First-principles data

AlGaLuGdO6 (P-1), (-112) facet, against: GaN by band alignment (HSE06, as a correction to r²SCAN) (remark: about 0.3 eV less on a face of like energy) => HSE06 hole injection barrier from GaN 1.58 eV, HSE06 barrier min(Φe, Φh) for injection from GaN at the most stable surface 1.58 eV
Hf2ThO6 (C2/c), (31-1) facet by band alignment (HSE06, as a correction to r²SCAN) (remark: about 0.9 eV less on a face of like energy) => HSE06 hole injection barrier from GaN 1.42 eV, HSE06 barrier min(Φe, Φh) for injection from GaN at the most stable surface 1.42 eV